Calculated properties

Compound	Space group	System	Functional	Remark	Result
Si	-	nitrogen-tellurium pair (N_Si–Te_Si), charge +1, atom: Si with 1 N at 1.83 Å and 3 Si at 2.35 to 2.44 Å, 1.8 Å from the defect	PBEsol ΔSCF on r2SCAN geometries	such values missed their lab check; one k-point can split like atoms by about 0.3 eV; the frozen core may make Si's shifts 10 to 20% too large	Si 2p core-level shift relative to the perfect crystal 1.08 eV
reaction intermediate for Sn–O bond cleavage by Cl⁻ in Sn(OH)₃-OSn(OH)₃ (SnO₂ cluster model) in aqueous solution	-	3 further explicit waters, etchant at 1 mol/L, a path on which the metal first binds the new group; at this point: with the bond whole and a new group other than water on the metal	B3LYP-D4/C-PCM	-	d(Sn–O) for the bond to the leaving group 2.146 angstrom; new Sn–Cl bond length 2.474 angstrom; ∠(new ligand–central atom–leaving group) 89 deg
H₂O on amorphous InGaZnO₄ with 6.9 OH/nm²	-	adsorbed as the whole molecule, 0.86 per square nanometre	RPA+rSE@PBEsol//r2SCAN+rVV10	not checked against measurements; one small patch, and a learned potential made the glass; the surface is metastable, as it has a lower form	E_slab+ads − E_slab − E_ads,free -1.01 eV
polar orthorhombic (Pca21) HfO2 with W on 12.5% of the cation sites and compensating vacancies on 6.25% of the cation sites	-	stress-free, one quasi-random Hf26W4O64 cell	r2SCAN+rVV10	-	mean atomic charge of W from Bader analysis 3.09 e; mean atomic charge of Hf from Bader analysis 2.73 e; mean atomic charge of O from Bader analysis -1.30 e
H-elimination step cyclo[C(CH₃)CH₂CH₂CH₂CH₂]* → cyclo[C(CH₃)CH₂CH₂CH₂CH]* + H* on an Ru(0001) slab	-	-	RPBE//rev-vdW-DF2	-	E_a from the adsorbed reactant 0.26 eV
InGaZnO₄:Al (R3m, 25% substitution on the Zn site, [Al] = 3.1×10²¹ cm⁻³)	-	Ga/Zn layer-ordered crystal, periodic neutral dopants, pristine r2SCAN cell, no SOC	TASK on r2SCAN geometries	the same calculation in HSE06 missed its lab check	electron optical effective mass 0.658 m_e; Drude plasma frequency 2.54 eV
thermal ALD, film: RuAl, starting surface: RuAl(100), Al-terminated, pulse sequence: RuH₂(PF₃)₄, Al(C₂H₅)₃	-	doses: 10 Pa for 2 s then 100 Pa for 10 s, with 5 s purges	a mean-field microkinetic model on rev-vdW-DF2 (worse than guessing on published processes)	this model missed its lab check; growth from the precursor alone may be false; the cycles deposit an excess of the co-reactant's metal, off the film's composition, with solid AlP favoured; the co-reactant alone keeps depositing its own metal	net Al loading per cycle at T = 400 °C 230 atoms/nm²; net Ru loading per cycle at T = 400 °C 0.18 atoms/nm²
Si0.5Ge0.5(100)-(2×1), with one H on each dimer atom, then modified (added HF: 3.3 per nm²)	-	recoil ejection of SiF3 from the surface, kick along the outward normal to the group SiF3 as a whole, which has 1 Si-Ge bond to the surface and whose Si lies 1.40 Å below the highest atom, 1.22 nm² cell at 0 K	PBEsol on r2SCAN geometries	not checked against measurements	single-point removal energy of neutral SiF₃ with no geometry optimization 3.06 eV
NiSi	Pnma, #62	Ni–vacancy pair on the Si sublattice	PBEsol + transition-state theory with r2SCAN vibrations	the same calculation in r2SCAN missed its lab check on diffusion in compounds; its lowest form is Ni vacancy plus 2 × Ni on Si's site; a lower path may exist	base-10 logarithm of the a-axis defect diffusivity in cm²/s at 300 °C -17.2
AlMe3 adsorbed on bare α-Al2O3(1-102)	-	adsorbed as the whole molecule, 0.82 per square nanometre	ωB97M-V//r2SCAN+rVV10	not checked against measurements; counts from the monomer, though the vapour can be largely dimers	E_slab+ads − E_slab − E_ads,free -2.65 eV
aqueous Sc-O scission with HF₂⁻ as the etching species (Sc(OH)F(H₂O)-OSc(OH)₂(H₂O) cluster for Sc₂O₃)	-	3 extra explicit H2O, [etchant] = 1 M, incoming ligand coordinates to the metal first	ωB97M-V/C-PCM//B3LYP-D4	this method missed its lab check; includes the metal's uptake of water; the metal may hold too few waters; forms with a further bridge, which can be much lower, were left out	Gibbs free energy of the product complex relative to the separated reactants at 25 °C -136.2 kJ/mol
Ni(CH₂CCH₂)* dissociation to Ni* + CH₂CCH₂* over Si-terminated NiSi₂(111)	-	-	r2SCAN+rVV10//rev-vdW-DF2	this method puts whole depositions too far uphill	energy of reaction with all species adsorbed separately -0.42 eV
single-silanol-terminated (101) surface of α-cristobalite SiO₂ with a hydroxyl density of 4.9 nm⁻²	-	etch step (*NH)2(*O)SiF + HF(g) → (*NH)2SiF2 + *OH (HF breaking the Si-O back bond; NH in place of two of the site's O neighbours), in-plane cell area of 1.63 nm²	HSE06-D3(BJ)//r2SCAN+rVV10	not checked against measurements	adsorption energy of the pre-reaction complex (negative if exothermic) -0.63 eV; energy of reaction (infinitely separated reactants to product) -0.03 eV; energy change on forming the product from the separated reactants at the most favourable site identified -0.11 eV
bixbyite In2O3	Ia-3	Al on In's site next to N on O's site, in its lowest form at each charge	DFT-HSE06	the supercell may bias an open shell's anisotropy; its two charges lie on unlike sites or axes; a charge isn't stable at this strain; not checked against measurements	ε(+1/0) − E_VBM at ΔV/V = +1.5% (hydrostatic) 1.988 eV; defect level (+1/0) above E_v with +2% biaxial strain in the (001) plane, in the energetically preferred orientation 2.011 eV
amorphous InGaZnO_x (In/Ga/Zn molar ratio 1/1/4)	-	Zn atom (bonded to 4 O at 1.94 to 2.08 Å), sample 4, generated by quenching, no defect introduced	DFT-r2SCAN	such values missed their lab check; a learned potential made the glass	⁶⁷Zn NQCC (C_Q) -13.2 MHz; EFG asymmetry parameter η 0.69
(Mg, O)-codoped GaN in the layered hexagonal structure (buckling fixed at zero, 4.17% cation and 4.17% anion substitution, respectively)	-	fully relaxed Ga₄₆Mg₂N₄₆O₂ supercell, one special quasi-random structure	HSE06 on r2SCAN+rVV10 geometries	not checked against measurements	energy above the wurtzite phase 447.0 meV per formula unit